Within rev-vdW-DF2, the reaction cyclo[CH(SiCl2)CHCHCHCH]* → cyclo[CH(SiCl)CHCHCHCH]* + Cl* on Mo/Si-terminated tetragonal MoSi2(110) is found to have a Cl-Si separation at the saddle point for the dissociating bond of 2.93 Å, a TS imaginary mode frequency with a frozen slab (absolute value) of 48 cm⁻¹, a q_Bader(ads) at the TS of -1.87 e and a ΔE_ZPE‡ for the forward reaction of -0.01 eV.